Simulation summary

According to DFT-r2SCAN, NbCoNiGa (F-43m) has a real part of the dielectric function at 633 nm of 9.0 and a dielectric loss factor ε″ at 633 nm wavelength of 18.
According to DFT-r2SCAN, CaPt2ZnSi2 (P-3m1) has a real part of the dielectric function at 633 nm of -3.3 and a dielectric loss factor ε″ at 633 nm wavelength of 11.
According to DFT-r2SCAN, Sc3Zr3RuTe2 (P-62m) has a real part of the dielectric function at 633 nm of -2.6 and a dielectric loss factor ε″ at 633 nm wavelength of 20.
According to r²SCAN+rVV10, AsSe5 (Cm) has a real part of the dielectric function at 633 nm of 12 and a dielectric loss factor ε″ at 633 nm wavelength of 14.